First-principles data

Compound  Symmetry  System  Functional  Remark  Result
GeSeS  P4_2mc  -  HSE06 hybrid DFT  -  calculated least direct gap 1.42 eV
Zn3Ru8Te19  Cmc2_1  -  r2SCAN+rVV10 with the gap of HSE06, with independent particles  -  film's extinction coefficient k at 365 nm 2.29; film's refractive index n at 365 nm 4.17
MgAlF5  Immm  -  r2SCAN meta-GGA  -  energy of formation -3.8 eV/atom
HgCd3GeTe6  P-42_1m  -  HSE06 hybrid DFT  -  net moment 0.0 μB/atom
WRu6Ir  P-6m2  -  r2SCAN meta-GGA  -  bulk modulus 343 GPa
ScPt2In  Fm-3m  -  DFT (PBEsol)  -  shear modulus 28 GPa; Young's modulus 80 GPa
BaCr5S8  C2/m  -  r2SCAN meta-GGA  -  bulk modulus 71 GPa
BiInO3  Pna2_1  gap: HSE06, wavelength: 589, thickness: 500  r2SCAN with independent particles and HSE06's gap, where absorption reaches 1 per μm  by direct transitions alone, 0.14 eV above the indirect gap  photon energy at which absorption reaches 1 per μm 4.36 eV